First-principles data

## C1 Ca1 N1 Ni1 (P4/nmm), (100) surface plane, film thickness 10.3 Å
DFT-r2SCAN results
γ_surf: 1.53 J m-2

## Ag1 Cl6 In1 K1 (C2), (100) surface plane, film thickness 3.5 Å
DFT-HSE06 results
remark: doubtful: it includes the strain energy of another functional's geometry
γ_surf: 0.09 J m-2